r²SCAN+rVV10 gives a N4 Si1 Sn1 Zn2(230) slab (Pc, no. 7) (remark: may be polar) a surface formation energy of 2.12 J m⁻².
HSE06 hybrid DFT predicts that Cu1 Ga1 Hg2 S4 (I-42m, no. 121) has a computed minimum direct band gap of 1.06 eV and a computed band gap with SOC of 1.05 eV.
r2SCAN meta-GGA gives a potassium dinitramide(12-1) slab (P2_1/c, no. 14) an ionization potential of 7.32 eV.
r2SCAN meta-GGA gives the (001) surface of Nb5In (C2/m) a WF of 4.16 eV.
HSE06 hybrid DFT gives Cr1 In1 O3 (R3c, no. 161) a computed electronic band gap of 3.55 eV.
r²SCAN+U predicts that Co1 Mg3 O36 V16 (I4, no. 79) has a total magnetic moment per atom of 0.00 Bohr magnetons per atom.
r²SCAN+U gives Y24Cu7CrO48 (P-1) a formation energy from the elements of -3.16 eV/atom.
r²SCAN, averaged at 300 K, over all directions gives Ba3In2O6 (I4/mmm) a direction-averaged hole mass of 1.00 m₀.